PBEsol run on ScAgCr2O8 (I-4m2, no. 119) finished: lowest optical phonon at the zone centre (negative if imaginary) = 60.77 cm⁻¹